Simulation summary

N12 predicts that Al2 Co3 Mo3 (R32) has a DOS near EF (about ±0.2 eV) of 0.937 states/eV per atom. r²SCAN predicts that Cu1 Sb1 Sr1 (P4/nmm) (in the unit cell of SrCuBi) has a DOS near EF (about ±0.2 eV) of 0.108 states/eV per atom.